Calculated properties

Q: What does HSE give for Sc substituting for Ti in L12 TiPt3 (Pm-3m) (1 in 8) (remark: doubtful)?
A: The energy of substitution is -1.33 eV.

Q: What does HSE give for the MgSc2MnO6 (11-20) surface (R-3) (film 7.9 angstroms in thickness)?
A: The net spin moment is 0.30 Bohr magnetons per atom.

Q: What does GGA-PBEsol give for FeCuPt3Pd4 (Fmm2)?
A: The DOS within ~0.4 eV of E_F is 0.958 states/eV per atom, the electron spin polarization in an energy window around E_F is -10.96 %, the largest single-site spin moment (m_max) is 3.199 Bohr magnetons and the mixing enthalpy with respect to I4/mmm FePt4Pd4 and I4/mmm FeCu4Pd4 is -17.12 meV atom⁻¹.

Q: What does rev-vdW-DF2 give for V3SnSe8 (P-3m1)?
A: The cell volume per atom is 21.7 A^3/atom.

Q: What does GGA-PBEsol give for ordered Ru2Si0.75Ge0.25 (Pm)?
A: The cell volume per atom is 13.1 A^3/atom.

Task: estimate the GGA-PBEsol result for a substitutional Co impurity at the Os site in GdOs2Si2 (I4/mmm) (site fraction 1/10).
Answer: a-axis length 4.105 Å, cell parameter along the c axis 9.709 Å, average bond length at the dopant site (4 nearest neighbors) 2.313 Å and atomic volume change ΔΩ/Ω_0 -1.152 %

Q: What does r²SCAN give for a neutral Pd vacancy (next to 8 Pd and 4 Sb) in Pd5Cu2Sb (C2/m) (supercell of 32 atoms)?
A: The DOS within ~0.4 eV of E_F is 0.381 states/eV per atom.

Task: estimate the GGA-PBEsol result for the (110) surface of MoRh5Ga4 (P4/mmm) (8.1 Å film).
Answer: WF 4.76 eV